Simulation summary

orthorhombic AgB3O5 [Pna2_1] was studied in r²SCAN (remark: without LO-TO splitting), where its maximum zone-center phonon frequency (no LO-TO splitting) equals 1488 cm^-1. Within r²SCAN, monoclinic gadolinium tungstate (600 K) is found to have a force from third-order IFCs as % of that from second-order IFCs at classical thermal displacements of 19, a percentage of the inverse lifetime of heat-carrying phonons due to four-phonon collisions of 12 and a 100 × κ_C/(κ_P + κ_C) of 43. Within r²SCAN, HgZnS2 [Pmc21] (at 300 K) is found to have a κ_ph of 1.8 W m-1 K-1, a lattice thermal conductivity κ_pure of isotopically pure material of 1.8 W m-1 K-1, a phonon thermal conductivity κ_ph in grains of size 100 nm of 1.3 W m-1 K-1, a phonon thermal diffusivity of 1.0 mm²/s, a volumetric heat capacity at constant volume of 1.70 MJ/(m³ K) and an anharmonic phonon linewidth as a percentage of phonon frequency (weighted by heat capacity) of 2.8. Electrons in rhombohedral cadmium monosulfide (CdS) [R3m] was studied in HSE06 with spin–orbit coupling, where its thermopower at 900 K for a doping level of 1e+18 cm⁻³ equals -416 uV/K, its thermopower at 900 K for a doping level of 1e+19 cm⁻³ equals -226 uV/K and its thermopower at 900 K for a doping level of 1e+20 cm⁻³ equals -81 uV/K. Within r2SCAN+rVV10, trigonal ZnS2O6F2 [P-3] is found to have a highest phonon frequency ω_max of 1342 cm^-1, a zone-center wavenumber ν_LO of the highest longitudinal mode of 1342 cm^-1, an arithmetic mean of the phonon frequencies of 495 cm^-1, a Debye temperature from the mean phonon frequency of 949 K, a largest phonon DOS gap of 222 cm^-1 and an energy of zero-point lattice vibrations of 92.0 meV per atom. Within r²SCAN, GaAl(PO4)2 [C2] is found to have an index of refraction (polarization at polar angle 2° from z, azimuth 0° from x) of 1.512, an index of refraction (polarization at polar angle 88° from z, azimuth 180° from x) of 1.519 and a refractive index for light polarized along the b axis of 1.520. Within r2SCAN+rVV10, NbF4 [I4/mmm] is found to have a highest phonon frequency ω_max of 760 cm^-1, a zone-center wavenumber ν_LO of the highest longitudinal mode of 760 cm^-1, an arithmetic mean of the phonon frequencies of 285 cm^-1, a Debye temperature from the mean phonon frequency of 546 K, a largest phonon DOS gap of 157 cm^-1 and an energy of zero-point lattice vibrations of 53.0 meV per atom. Within r²SCAN, monoclinic GdY15O24 [C2] (300 K) is found to have a κ_ph of 11 W m-1 K-1, a lattice thermal conductivity κ_pure of isotopically pure material of 11 W m-1 K-1, a phonon thermal conductivity κ_ph in grains of size 100 nm of 5.4 W m-1 K-1, a phonon thermal diffusivity of 5.0 mm²/s, a volumetric heat capacity at constant volume of 2.24 MJ/(m³ K) and an anharmonic phonon linewidth as a percentage of phonon frequency (weighted by heat capacity) of 1.3.